When Mn₂Tb₂BaO₇ (C2/m, monoclinic) is calculated with PBE+U, the formation enthalpy is -3.04 eV per atom.
We ran DFT-PBEsol on Ti4CN3 (Cmmm) and found that its formation enthalpy is -1.73 eV per atom.
When BaCaZr2O6 (Cmmm) is calculated with DFT-PBE, the formation enthalpy is -3.22 eV per atom.
When AlSc₄YN₆ (P4mm, tetragonal) is calculated with DFT-PBEsol, the formation enthalpy is -1.81 eV per atom.
We ran PBE+U on SrTlMnO3 (Cmce) and found that its formation enthalpy is -2.00 eV per atom.
When NbAlScLiO₆ (Pm, monoclinic) is calculated with DFT-PBEsol, the formation enthalpy is -2.93 eV per atom.
We ran PET-OMAD-S (machine-learned potential) on ordered In₀.₅Al₀.₅N (Cm, monoclinic) and found that its formation enthalpy is -0.69 eV per atom.
We ran DFT-PBE on ordered In₀.₇₅Ga₀.₂₅Sb (Pm, monoclinic) and found that its formation enthalpy is -0.11 eV per atom.
When ordered WS₁.₅Se₀.₅ (P3m1, trigonal) is calculated with rev-vdW-DF2, the formation enthalpy is -0.59 eV per atom.
We ran DFT-PBE on CuAgIrRu (P3m1, trigonal) and found that its formation enthalpy is 0.18 eV per atom.
We ran PET-OMat-S (machine-learned potential) on ordered MnSe₀.₂₅Te₀.₇₅ (P6̄m2, hexagonal) (remark: not the ground state) and found that its formation enthalpy is -0.17 eV per atom.
When WVN₂ (P6̄m2, hexagonal) is calculated with DFT-PBE, the formation enthalpy is -0.72 eV per atom.
When CaAg₂H₂Cl₂ (P4/mmm, tetragonal) is calculated with PET-MAD-S 1.6+D3(BJ) (machine-learned potential), the formation enthalpy is -0.49 eV per atom.
We ran rVV10 on AuPd₆Mg (P4/mmm, tetragonal) (remark: doubtful: it includes the strain energy of another functional's geometry) and found that its formation enthalpy is -0.22 eV per atom.
We ran optB86b-vdW on NiCu2Al (P2/m) (remark: doubtful: it includes the strain energy of another functional's geometry) and found that its formation enthalpy is -0.24 eV per atom.
When a free-standing 2D crystal of PbAsSe is calculated with PET-OMAD-S (machine-learned potential), the formation enthalpy is 0.11 eV per atom.